We ran r²SCAN on Hf2InN (space group P6_3/mmc, no. 194) (remark: without scattering by electrons; metallic, and in good metals electrons carry most of the heat; the lattice part leaves out scattering by electrons, so may be too high) and found that its electronic thermal conductivity κ_e at room temperature estimated using the Wiedemann-Franz law is 31.00 W m⁻¹ K⁻¹, its phononic thermal conductivity κ_ph parallel to the crystallographic a axis at room temperature from the BTE at the r2SCAN level is 21.57 W m⁻¹ K⁻¹, its b-axis lattice thermal conductivity at room temperature from the Boltzmann transport equation with r2SCAN is 21.57 W m⁻¹ K⁻¹, its r2SCAN BTE lattice thermal conductivity along c at room temperature is 11.31 W m⁻¹ K⁻¹, its κ_L (avg., isotopically pure, 300 K, r2SCAN-BTE) is 19.20 W m⁻¹ K⁻¹ and its r2SCAN-BTE phonon thermal conductivity at room temperature, maximised over all directions is 21.57 W m⁻¹ K⁻¹.
When SiAsS (space group P-1, no. 2) is calculated with Boltzmann equation in r2SCAN+rVV10, the proportion of κ_L due to wave-like phonon tunnelling at room temperature (Boltzmann equation, r2SCAN) is 0.62 %, the κ_L,max/κ_L,min at room temperature (r2SCAN, BTE) is 13.76, the lowest principal lattice thermal conductivity at room temperature from the phonon Boltzmann equation with r2SCAN force constants is 1.43 W m⁻¹ K⁻¹, the mean fractional phonon linewidth at room temperature from r²SCAN Boltzmann transport calculations is 0.88 % and the isotropic average of the lattice thermal conductivity tensor at room temperature (Boltzmann transport, r2SCAN meta-GGA) is 9.46 W m⁻¹ K⁻¹.
We ran r²SCAN on samarium aluminate perovskite(001) and found that its surface energy σ is 1.81 J/m².
When BaV8O16 (space group P-1, no. 2) is calculated with Meep, on r2SCAN+U with the gap of HSE06, the wire-grid extinction ratio (ER) at λ = 365 nm is 1.7 dB and the wire-grid transmittance T at λ = 365 nm is 91 %.
When the (0001) surface plane of MnSb2O6 (manganese antimonate) (space group P321, no. 150) is calculated with r2SCAN+U (remark: may be polar), the surface energy σ is 1.25 J/m².
When Gd2ZrO5 (space group P2_1/c, no. 14) is calculated with derived from Berry phases for the Born charges (r2SCAN), the maximum principal-axis Born charge Z* for Zr is 6.37 e.
When CuBC4N4 (copper(I) tetracyanoborate) (space group P-43m, no. 215) is calculated with r²SCAN, the magnetization M is 0.00 μB per atom.
We ran r²SCAN on Ca3Al2Ge3O12 garnet(110) and found that its surface energy σ is 1.55 J/m².
When NbV3O8 (space group Cm, no. 8) is calculated with Boltzmann equation in r2SCAN+U, the off-diagonal share of the phonon thermal conductivity at room temperature in an r2SCAN+U BTE calculation is 6.27 % and the mean fractional phonon linewidth ⟨Γ/ω⟩ at room temperature from r²SCAN+U is 2.1 %.
When PaCF (space group R-3m, no. 166) (temperature: 300) is calculated with r²SCAN, the r2SCAN BTE lattice thermal conductivity along c at room temperature is 4.50 W m⁻¹ K⁻¹.
We ran r²SCAN on beta-boron oxide (space group Cmc2_1, no. 36) and found that its magnetization M is 0.00 μB per atom.
We ran r2SCAN+rVV10 on Mg2Zn3SeS4(510) (space group Cm, no. 8) and found that its surface energy σ is 0.69 J/m².
When Ba2MnO3 (space group C2/c, no. 15) is calculated with r2SCAN+U, the lowest zone-centre optical mode frequency is 56 cm^-1.
When MnV2TeO7 (space group P-1) is calculated with r2SCAN with the gap of HSE06, with independent particles, the optical constant k of the film at 365 nm is 0.58 and the real part of the film's complex refractive index at 365 nm is 2.48.
When TlFeMo2O8(0001) (space group P-3m1, no. 164) is calculated with r²SCAN, the IP is 6.99 eV.
When DyFe4Si2 (space group Pnnm, no. 58) (spin-unpolarized) is calculated with r²SCAN, the volume is 12.9 Å^3/atom.
We ran r²SCAN on AgZn2GaSe4 (space group I-42m, no. 121) (gap: HSE06, wavelength: 589, thickness: 500) and found that its computed Kane energy parameter of the lowest vertical band-to-band transition is 3.25 eV.
We ran HSE06 on Sr2CaP2 (space group Cmc2_1, no. 36) and found that its computed smallest direct band-gap energy E_g,dir is 2.10 eV and its computed energy gap including spin-orbit interaction is 2.10 eV.
When Hg2SnS4 (space group I-42m, no. 121) is calculated with Boltzmann equation in r2SCAN+rVV10, the proportion of κ_L due to wave-like phonon tunnelling at room temperature (Boltzmann equation, r2SCAN) is 12.94 %, the κ_L,max/κ_L,min at room temperature (r2SCAN, BTE) is 1.30, the lowest principal lattice thermal conductivity at room temperature from the phonon Boltzmann equation with r2SCAN force constants is 0.71 W m⁻¹ K⁻¹, the mean fractional phonon linewidth at room temperature from r²SCAN Boltzmann transport calculations is 5.06 % and the average κ_lat (r2SCAN+vdW, 300 K) is 0.777 W m⁻¹ K⁻¹.
We ran r²SCAN on the (11-22) surface of NaSrAs (space group P-62m) (remark: perhaps lowered by a distortion) and found that its surface energy σ is 0.73 J/m².
When orthorhombic CaNbO3(121) is calculated with r²SCAN, the WF is 2.97 eV.
When zinc blende indium arsenide (space group F-43m, no. 216) is calculated with HSEsol, the magnetization M is 0.00 μB per atom.
We ran r²SCAN on YPdGe2 (space group Immm) and found that its volume is 19.3 Å^3/atom.
When CaGaO(BO3) (space group Ccc2, no. 37) is calculated with r²SCAN, the K_0 is 88 GPa.